{"formula": "Ta2W3Ti2", "sg": "R-3m", "xc": "PBEsol", "formation energy [eV per atom]": -0.01}
{"formula": "tetragonal Ca₃Zn₂Ga", "sg": "P4/mmm", "xc": "r²SCAN+SOC", "calculated band gap [eV]": 0.00}
{"formula": "cubic LiRhNiIn", "sg": "F4̄3m", "xc": "PBEsol", "volume [Å³ per atom]": 13.8}
{"formula": "tetragonal Nb₃Ru₄Ag", "sg": "I4/mmm", "xc": "SevenNet-0 (machine-learned potential)", "formation energy [eV per atom]": -0.12}